ScRh2 (Fd-3m): calculated and measured properties

Band gap. Calculations give 0.00 eV with DFT-r2SCAN. Measurements give 0 eV (Laves, a metal, no gap).